crystal  case  functional  shortest bond between an Mo atom of the adsorbate and an Mo atom of the surface [Å]  closest Mo(ads)–Si(surf) contact [Å]  closest N(ads)–Si(surf) contact [Å]  closest N(ads)–Mo(surf) contact [Å]  max. C-C bond length (adsorbate) [Å]  r_max(Mo–N), adsorbate-internal bonds [Å]
Mo((CH3)3CN)2(N(CH3)2)2 adsorbed on Mo(321) precovered with 5.4 Si per nm²  1.67 nm² cell  rev-vdW-DF2  2.59  2.91  1.79  2.08  1.56  2.39